formula & symmetry & case & functional & remark & result \\
\hline
orthorhombic HfFe₂Si₂ & No. 57 & - & r²SCAN & - & net moment 0.0 μB per atom \\
orthorhombic SrLuCuS₃ & No. 63 & H interstitial (Hᵢ), in the growth that favours it most & r²SCAN with HSE06 band edges & - & formation energy with Fermi level in mid gap 1.78 eV \\
MgFe2O4 & Cmcm & (001) surface, ending in MgO over O, from the bulk band edges & HSE06 & - & electron affinity 4.5 eV \\
β-plumbous oxide & No. 57 & Pb-site Bi (Bi(Pb)) & r²SCAN+rVV10 with HSE06 band edges & further charges may be stable & unpaired electrons (charge +1) 0.00; unpaired electrons (charge 0) 1 \\
monoclinic Be₂Ge₂AsP₃ & No. 5 & H interstitial (Hᵢ), in the growth that favours it most & r²SCAN with HSE06 band edges & - & formation energy with Fermi level in mid gap 1.92 eV \\
Ca4Ta2O9 & P21/c & F on O's site, site 4e at 0.2 0.7 0.63 & r²SCAN with HSE06 band edges & further charges may be stable & emission width at 300 K (hole capture at charge 0) 0.72 eV \\
orthorhombic Sr₃MgGe₂ & No. 72 & (010) face, outermost layer Sr, subsurface Ge & r²SCAN & - & tensile surface stress averaged over directions 0.8 N/m \\
hexagonal CoRu₃ & No. 187 & (0001) face, outermost layer Co, subsurface Ru and, on the other side, outermost layer Ru, subsurface Ru and Ru & r²SCAN & - & mean surface energy 2.40 J/m²; mean tensile surface stress averaged over directions 1.8 N/m \\